First-principles data

Q: What does r2SCAN+rVV10 give for a (51-1) slab of BaSr3Ag4Bi4 in C2/m?
A: The surface energy is 0.69 J/m2.

Q: What does r2SCAN+rVV10 give for a (0001) slab of Hg3AsS4Cl in P63mc (remark: may be polar)?
A: The surface energy is 0.26 J/m2.